First-principles data

With PBEsol+DMFT, we obtain for a neutral Hf vacancy defect (Va_{Hf}) (next to 1 S and 5 Se) in Hf₃VS₂Se₆ (Cm) (36-site supercell) a largest lasting moment of a d shell in the paramagnet of 1.115 μB and a largest instantaneous moment of a d shell of 1.994 μB.
Calculations on a (100)-oriented ZrCoSi surface (Pnma) (16.0 Å thick film) with DFT-HSE06 (remark: doubtful: it includes the strain energy of another functional's geometry) yield a surface energy of 2.43 J/m2.
Calculations on LaZnRhGe2 (I-4m2) with PET-OMat-S (machine-learned potential) yield a shear modulus (Hill average) of 42.84 GPa, a Young's modulus (Hill average) of 111.9 GPa, an elastic constant C11 of 148.7 GPa, an elastic constant C12 of 62.02 GPa, an elastic constant C13 of 75.59 GPa and an elastic constant C33 of 144.4 GPa.
With DFT-HSE06, we obtain for a (110)-oriented Ba₂Zn surface (I4/mmm) (11.5 Å thick film) a calculated band gap of 0.00 eV.